Computed values

According to TASK, (V_O + Cl) near the interface of polar-oriented GaN with overlying SiO₂ (a-SiO₂/GaN(0001) Ga-face, interface 1, 0.7 Å into the a-SiO₂) (remark: one site in one model; a metastable level in HSE06; the same calculation in HSE06 missed its lab check) has a (+1/0) charge transition level above the VBM of GaN of 2.62 eV.
According to HISS, an N vacancy with added 2 H near the interface of Al2O3 on GaN(0001) (1.5 Å into the GaN from interface 1, the Ga face, (0001), of GaN against Al2O3) (remark: one site in one model; a metastable level in HSE06; the passivant doesn't stay bonded at the defect; the defect moves or rebonds away from this site; includes a wider rearrangement of the stack; its depth differs with its charge; the same calculation in HSE06 missed its lab check) has a (+3/+2) charge transition level above the VBM of GaN of 3.16 eV.
According to DFT-r2SCAN, a near-interface H interstitial at HfO₂ on GaN(0001) (0.1 Å inside GaN from interface 2, where its N face (0001̄) meets HfO₂, charge +1 geometry bonded to 1 N, charge -1 geometry bonded to 2 Hf) (remark: one site in one model; one charge is only metastable; the H stays a proton, with its electrons on the stack's own atoms; the same calculation in HSE06 missed its lab check) has a (+1/0) charge transition level above the VBM of GaN of 3.16 eV.
According to HISS, interstitial O near the interface of Al2SiO5 on GaN(0001) (1.3 Å into the amorphous Al2SiO5 from interface 2, the N face, (000-1), of GaN against Al2SiO5, bonded to 2 Al + 1 Si at charge +2, bonded to 3 Al at charge -2) (remark: one site in one model; includes a wider rearrangement of the stack; the defect moves or rebonds away from this site; its depth differs with its charge; the same calculation in HSE06 missed its lab check) has a (0/-2) charge transition level above the VBM of GaN of 2.11 eV.
At the TASK level, a silicon dangling bond bonded to three N with As substituted for the silicon atom, near the interface of Si₃N₄ on the polar faces of GaN (a-Si₃N₄/GaN(0001̄) N-face, interface 2, 1.0 Å into the a-Si₃N₄) (remark: one site in one model; a metastable level in HSE06; the same calculation in HSE06 missed its lab check) shows a (0/-1) charge transition level above the VBM of GaN of 3.11 eV.
According to TASK, a near-interface H_i at the GaN(0001)/pseudomorphic Al₀.₅Ga₀.₅N interface (0.1 Å into the Al0.5Ga0.5N from interface 2, the N face, (000-1), of GaN against Al0.5Ga0.5N, bonded to 1 Ga + 1 N at charge +1, bonded to 2 Al + 1 Ga at charge -1) (remark: one site in one model; the same calculation in HSE06 missed its lab check) has a (+1/-1) charge transition level above the VBM of GaN of 2.24 eV.
At the TASK level, V_N near the Al₀.₂₅Ga₀.₇₅N/GaN(0001) interface, with the Al₀.₂₅Ga₀.₇₅N pseudomorphic (1.6 Å into the Al0.25Ga0.75N from interface 2, the N face, (000-1), of GaN against Al0.25Ga0.75N) (remark: one site in one model; one charge is only metastable; the same calculation in HSE06 missed its lab check) shows a (+3/+1) charge transition level above the VBM of GaN of -0.09 eV and a (+2/+1) charge transition level above the VBM of GaN of -0.18 eV.